First-principles data

DFT (PBEsol) run on anatase titanium(IV) oxide (I4_1/amd, tetragonal), (110) slab, 4.0 Å film finished: conduction band minimum below the vacuum level = 4.16 eV; vs measured: TiO2 (anatase, I41/amd): electron affinity = 4.2 eV